Calculated properties

oxygen vacancy with incorporated fluorine near the interface between amorphous Al2O3 and the amorphous SiO2 beneath it, 2.6 Å into the amorphous Al2O3 from interface 1
functional: HSE
remark: one site in one model; the glass itself may hold the carrier; includes a wider rearrangement of the stack; this method missed its lab check
transition level above valence band of amorphous Al2O3 (+1/-1): 4.64 eV